Simulation summary

Task: estimate the optB88-vdW result for Mg2SnZnO4 in Pmm2.
Answer: direction-averaged hole mass mh (harmonic mean) 0.898 mₑ

Task: estimate the r2SCAN+D4 result for BaLaAuS2Se in Cmcm.
Answer: direction-averaged hole mass mh (harmonic mean) 0.654 mₑ

Q: What does PBEsol give for Ag2ZnGeS4 in Pc?
A: The direction-averaged hole mass mh (harmonic mean) is 0.363 mₑ, the polycrystalline shear modulus in the Voigt-Reuss-Hill approximation is 21.42 GPa, the VRH-averaged elastic modulus E is 58.26 GPa, the polycrystalline Poisson's ratio ν (Hill average) is 0.360 and the longitudinal wave speed cL in a polycrystal is 4.521 km s⁻¹.

Q: What does HLE16 give for RbCrTeS in Cm (remark: doubtful: the gap is so narrow that the bands may be inverted)?
A: The direction-averaged hole mass mh (harmonic mean) is 0.796 mₑ.

Task: estimate the TM result for CsKRb2Te2 in P-3m1.
Answer: direction-averaged hole mass mh (harmonic mean) 0.524 mₑ

Task: estimate the r2SCAN result for Ga2Al2P3N in R3m.
Answer: direction-averaged hole mass mh (harmonic mean) 0.295 mₑ

Q: What does PBEsol give for Rb2SnF2Cl4 in C2/m (remark: doubtful)?
A: The direction-averaged hole mass mh (harmonic mean) is 1.558 mₑ.

Task: estimate the PBEsol result for GaAlPSb in Pmm2 (remark: doubtful: the gap is so narrow that the bands may be inverted).
Answer: direction-averaged hole mass mh (harmonic mean) 0.155 mₑ

Q: What does r2SCAN give for LaTaN2O in Pmc21 (remark: doubtful)?
A: The direction-averaged hole mass mh (harmonic mean) is 1.419 mₑ.

Task: estimate the PBEsol+D3(BJ) result for La3Au3SbP2H3 in R3 (remark: doubtful: the gap is so narrow that the bands may be inverted).
Answer: direction-averaged hole mass mh (harmonic mean) 0.298 mₑ

Task: estimate the vdW-DF3-opt1 result for La2InSbTe6 in Cm.
Answer: direction-averaged hole mass mh (harmonic mean) 0.519 mₑ

Task: estimate the r2SCAN result for KGeAs in R3m.
Answer: direction-averaged hole mass mh (harmonic mean) 0.333 mₑ